compound & space group & case & functional & distance between the In-As neighbours that the load stretches most (at 38.5% shear strain) [Å] \\
\hline
As1 In1 & F-43m, #216 & in shear on (001) along [110], other stresses relaxed & r²SCAN & 2.910 \\